First-principles data

* Au3Ca4Pd (space group Pmm2, No. 25): DFT-r2SCAN average net Bader charge per Ca atom 1.39 e, average net Bader charge per Pd atom -1.39 e, average net Bader charge per Au atom -1.39 e
* C8H18N2O9 (space group P2/c): r2SCAN+rVV10 conduction-band effective mass along c 2.0 m0, electron effective mass m_e* along the b direction 16 m0, conduction-band effective mass along the bc-plane normal 22 m0
* Br2Cl6CsPu (space group P-1, No. 2): r2SCAN+U hull distance 71 meV atom⁻¹, crystallographic density D_x 3.47 g/cc
* Li2O4Ru (space group P4122, No. 91): DFT-r2SCAN 4d orbital population per Ru atom (occupied states) 5.4, E_F-referenced center of mass of the occupied Ru 4d partial DOS -5.06 eV, 2p orbital population per O atom (occupied states) 4.9, E_F-referenced center of mass of the occupied O 2p partial DOS -3.30 eV
* Ge6Ti2W (space group C222, No. 21): DFT-r2SCAN (remark: metallic, and in good metals electrons carry most of the heat) ratio of bulk to shear moduli (K/G) 1.28, longitudinal sound velocity 5.90 km/s, transverse sound velocity 3.65 km/s, average speed of sound 4.02 km/s, T_Debye 481 K, minimum lattice thermal conductivity κ_min 1.2 W m-1 K-1
* CaF6LaNa (space group P3, No. 143): DFT-r2SCAN n-type DOS effective mass 30 m0, N_c at room temperature 4.2e+21 cm^-3, energy distance from the lowest conduction band to the next 0.13 eV, hole eff. mass 8.3 m0, hole density-of-states effective mass 28 m0, effective density of states in the valence band at room temperature 3.8e+21 cm^-3
* B2La3N3 (space group P2/m, No. 10): DFT-r2SCAN L* 63, redness (a*) 0.00, b* coordinate in CIELAB colour space 7, chroma C* 7
* Fe2MgO6Pa (space group R3, No. 146): r2SCAN+U hull distance 76 meV atom⁻¹, crystallographic density D_x 6.58 g/cc, SOC-corrected formation energy -2.658 eV/atom
* CaScY (space group C2/m, No. 12): DFT-r2SCAN plasma frequency ω_p 1.50 eV, Fermi velocity v_F (rms) 1.71 ×10⁵ m/s, λ × ρ_0 43.0 ×10⁻¹⁶ Ω m², minimum plasma frequency 0.95 eV, highest plasma frequency ω_p in any direction 1.81 eV, ρλ product along the best axis 31.8 ×10⁻¹⁶ Ω m²
* AlAuMg (space group Pnma, No. 62): DFT-r2SCAN imaginary part of the interband dielectric function at 0.5 eV 85, imaginary part of the interband dielectric function at 0.75 eV 75, imaginary part of the interband dielectric function at 1 eV 53, imaginary part of the interband dielectric function at 1.25 eV 37, imaginary part of the interband dielectric function at 1.5 eV 24, imaginary part of the interband dielectric function at 2 eV 13
* YGeS (space group P4/nmm): DFT-r2SCAN 4d-projected local density of states at the Fermi level per eV per yttrium atom 0.35, 4s-projected local density of states at the Fermi level per eV per germanium atom 0.035, 4p-projected local density of states at the Fermi level per eV per germanium atom 0.44, 3p-projected local density of states at the Fermi level per eV per sulfur atom 0.053
* AgNp2O9Rb3 (space group P-3m1, No. 164): DFT-r2SCAN formation energy per atom -2.26 eV/atom
* BiC2Hf4 (space group R-3m, No. 166): DFT-r2SCAN imaginary part of the interband dielectric function at 0.5 eV 68, imaginary part of the interband dielectric function at 0.75 eV 39, imaginary part of the interband dielectric function at 1 eV 45, imaginary part of the interband dielectric function at 1.25 eV 36, imaginary part of the interband dielectric function at 1.5 eV 25, imaginary part of the interband dielectric function at 2 eV 13
* Li(N2H4)2(BH4) (space group Pca21): r2SCAN+rVV10 formation energy per atom -0.23 eV/atom
* CaBe2Ge2-type GdIr2Si2: DFT-r2SCAN D(E_F) with spin-orbit interaction 0.41 per eV per atom
* Cu2ErGe2 (space group I4/mmm, No. 139): DFT-r2SCAN volume-normalized absorption cross section of a small nanosphere in water (400–700 nm) 16 μm²/μm³, volume-normalized absorption cross section of a small nanosphere in water (700–1350 nm) 5.4 μm²/μm³
* Sc4Ru2PdCu (space group R-3m): DFT-r2SCAN L* 74, redness (a*) 6, b* coordinate in CIELAB colour space 4, chroma C* 7
* BiO6Ra2Yb (space group Fm-3m, No. 225): DFT-r2SCAN n-type DOS effective mass 5.0 m0, N_c at room temperature 2.8e+20 cm^-3, gap to the next-higher conduction band in the same spin channel 1.27 eV, hole eff. mass 3.7 m0, hole density-of-states effective mass 5.1 m0, effective density of states in the valence band at room temperature 2.9e+20 cm^-3
* O2Si (space group P-1, No. 2): DFT-r2SCAN formation energy per atom -3.00 eV/atom [measured: O2Si (phase not stated): formation enthalpy -911 kJ/mol]
* full-Heusler Fe2NbAl (space group Fm-3m): DFT-r2SCAN hull distance 18 meV atom⁻¹, cohesive energy E_c 5.06 eV/atom, crystallographic density D_x 7.58 g/cc
* CdCs2F4 (space group I4/mmm, No. 139): DFT-HSE06 computed smallest direct band-gap energy E_g,dir 7.02 eV, computed SOC-corrected band gap 6.12 eV
* CsGeRbSSe2 (space group C2/m, No. 12): r2SCAN+rVV10 n-type DOS effective mass 1.2 m0, N_c at room temperature 3.3e+19 cm^-3, energy distance from the lowest conduction band to the next 0.70 eV, hole eff. mass 2.3 m0, hole density-of-states effective mass 2.7 m0, effective density of states in the valence band at room temperature 1.1e+20 cm^-3
* CeNiP (space group P63/mmc, No. 194): DFT-r2SCAN d ln M/d ln V 1.64, bulk modulus B 107 GPa
* Mg3Pt2 (space group Immm, No. 71): DFT-r2SCAN Mg–Pt nearest-neighbor distance 2.60 Å